DFT results

gaseous GaF2(OCH3) by HSE06-D3(BJ)//r2SCAN+rVV10 (remark: only r2SCAN+rVV10 has a lab check's verdict) -> E_dim per dimer (negative = bound) -2.39 eV
the gas-phase reaction Al(CH2CHCH2)Cl2 → Al(CH2CHCH)Cl + HCl by ωB97M-V//PBE0-D3(BJ) (remark: this method missed its lab check on main-group barriers; the saddle lies below the separated products) -> enthalpy of activation at 298 K for a single step 223.2 kJ mol⁻¹
gaseous GeCl2(NSi2H6), name: dichloro(disilylamido)germanium by ωB97M-V//ωB97X-D3(BJ) (remark: not checked against measurements) -> EA (adiabatic) 3.63 eV
gas-phase ion-pair formation e⁻ + BMe(NEt2) → B(NEt2)⁺ + CH3⁻ + e⁻ by B2GP-PLYP-D3(BJ)//ωB97X-D3(BJ) (remark: not checked against measurements) -> thermochemical reaction threshold ΔE(0 K) 10.84 eV
Σ17 (530)[001] symmetric tilt grain boundary in C11b WSi2 by DFT (PBEsol) (remark: not checked against measurements) -> work of separation 3.72 J m⁻²
uncovered (111) face of copper, surface Cu atom (bonded to 9 Cu, and to Cl of the adsorbate; level with the adsorbate-free surface's top heavy atom; one of 9 alike) beside reacted SbCl3 (split into Sb (on Cu) and 3 × Cl (on Cu)), adsorbate coverage of 1.14 per nm² by RPBE ΔSCF on r2SCAN+rVV10 geometries (remark: its lab check passed, but had no case like this; other products may be lower) -> Cu 2p3/2 binding energy (referenced to the Fermi level, calibrated to one measured line) 932.65 eV, ΔBE(Cu 2p3/2) vs. the substrate peak -0.16 eV
amorphous In-Ga-Zn-O (In:Ga:Zn = 10:1:1), O atom (neighbours In at 2.09 Å (which has 5 O), In at 2.10 Å (5 O), In at 2.21 Å (6 O); 2.7 Å from the defect) at an O vacancy holding one H (charge +1; as H on metal; the missing O was bonded to 3 In and 1 Zn; nearest metals In at 2.1 Å, In at 2.2 Å, Zn at 2.4 Å, In at 2.8 Å and In at 3.4 Å) by LAK on r2SCAN geometries (remark: such values missed their lab check; a learned potential made the glass) -> ¹⁷O quadrupolar coupling constant C_Q 1.38 MHz, asymmetry parameter of the nuclear quadrupole interaction 0.25
cubic W (space group Im-3m, No. 229), O at an interstitial site by r2SCAN meta-GGA (remark: not checked against measurements) -> ΔEf relative to the most stable O site 0.00 eV
the aqueous oxidation of the Si-H bond of Si(GeH3)F2-H (a cluster model of SiGe) by HO2⁻, 3 further explicit waters, etchant at 1 mol/L, an alternative to the lowest path found, multistep oxidation by ωB97M-V/SMD//B3LYP-D4 (remark: this method missed its lab check; rough, as a constrained structure stands in for a saddle; probably too high, as this functional overestimates saddles with a long O-O bond) -> overall free-energy barrier ΔG‡ (25 °C, largest climb from the reactants or any earlier minimum) 75.9 kJ mol⁻¹
Ga2Se3 (monolayer, structure type α-In2Se3), under +1% biaxial strain, relaxed from a polar initial structure, fourfold-coordinated metal at the bottom and sixfold-coordinated metal on top by r2SCAN meta-GGA (remark: not checked against measurements; another form is lower than the polar one) -> cell parameter a 3.831 Å, geometric thickness (between the outermost planes of atomic centers) 6.25 Å, height of the middle anion above the metals' mean 0.366 Å, perpendicular 2D polarization P⊥ (positive from bottom to top) -10.92 pC/m, voltage of the top-side vacuum with respect to the bottom-side vacuum -1.233 V, mean in-plane 2D stress (positive if tensile) 1.29 N/m
unpassivated Ru(0001) surface, reaction SiMe3* → SiMe2* + Me* (further dissociation; following SiMe3(NMe2) → SiMe3* + NMe2*; the grafted Si is bonded to three Ru of the surface), surface cell area 1.01 nm² by r2SCAN+rVV10 (remark: not checked against measurements) -> reaction energy (negative = exothermic) -0.23 eV, ΔE to the best-site product found -0.29 eV
reaction Al(C2H5)(dmap)* → Al(C2H5)* + dmap* on Al/Ni-terminated NiAl(110), dmap: 1-dimethylamino-2-propoxide by harmonic transition-state theory on RPBE//rev-vdW-DF2 (remark: DFT didn't follow the whole path) -> log10 of the forward rate coefficient in s⁻¹ at 200 °C -0.3, log10 of the forward rate coefficient in s⁻¹ at 300 °C 2.0, log10 of the forward rate coefficient in s⁻¹ at 400 °C 3.7, log10 of the reverse reaction rate per site in s⁻¹ at unit coverages and 300 °C 8.5